First-principles data

The (001) surface of SnGe2 (I41/amd) (13.5 Å film, hydrogen-capped) was studied in HSE06 (remark: doubtful: it includes the strain energy of another functional's geometry), where its surface energy referenced to the bulk and molecular H2 equals 0.455 J m⁻².
Within LDA, the (001) surface plane of SiSn (I213) (10.7 Å film, hydrogen-capped) (remark: doubtful: it includes the strain energy of another functional's geometry) is found to have a surface energy referenced to the bulk and molecular H2 of -0.037 J m⁻².
The (001) surface plane of SnGe3 (Cmcm) (4.2 Å film, hydrogen-capped) was studied in optB88-vdW, where its surface energy referenced to the bulk and molecular H2 equals 0.364 J m⁻².
Within LAK, the (110) surface plane of Ge3Si (P21/m) (10.1 Å film, hydrogen-capped) (remark: doubtful: it includes the strain energy of another functional's geometry) is found to have a surface energy referenced to the bulk and molecular H2 of 0.281 J m⁻².
The (10-11) surface plane of Ge5Si (P-62m) (8.8 Å film, hydrogen-capped) was studied in PBEsol, where its surface energy referenced to the bulk and molecular H2 equals 0.371 J m⁻².
The (100) surface plane of ST12 germanium (11.9 Å film, hydrogen-capped) was studied in r2SCAN, where its surface energy referenced to the bulk and molecular H2 equals 0.399 J m⁻².
The (101) surface plane of GeSi4 (I41/amd) (11.5 Å film, hydrogen-capped) was studied in PET-OMAD-S (machine-learned potential), where its surface energy referenced to the bulk and molecular H2 equals 0.174 J m⁻².
Within SevenNet-0 (machine-learned potential), the (010) surface plane of SnSiGe2 (Imm2) (13.6 Å film, hydrogen-capped) is found to have a surface energy referenced to the bulk and molecular H2 of 0.204 J m⁻².
The (100) surface plane of SnGe4C (I-4m2) (3.8 Å film, hydrogen-capped) was studied in r2SCAN, where its surface energy referenced to the bulk and molecular H2 equals -0.058 J m⁻².
The (010) surface plane of Sn3GeSi2 (Cm) (8.5 Å film, hydrogen-capped) was studied in HSE06 (remark: doubtful: it includes the strain energy of another functional's geometry), where its surface energy referenced to the bulk and molecular H2 equals 0.229 J m⁻².
The (100) surface of SnGeSi4 (I-4m2) (4.0 Å film, hydrogen-capped) was studied in PBEsol, where its surface energy referenced to the bulk and molecular H2 equals 0.216 J m⁻².
The (010) surface plane of Sn2GeSi (Pm) (14.8 Å film, hydrogen-capped) was studied in N12 (remark: doubtful: it includes the strain energy of another functional's geometry), where its surface energy referenced to the bulk and molecular H2 equals 0.286 J m⁻².